Simulation summary

At the GAM level, c-zirconium(IV) nitride (I-43d, #220) ((110) plane strained biaxially by +1%) (remark: without LO-TO splitting) shows an ω_max(Γ) of 646 cm-1.

At the PET-OMat-S (machine-learned potential) level, Al6NP2As3 (P3m1) (remark: without LO-TO splitting) shows an ω_max(Γ) of 683 cm-1.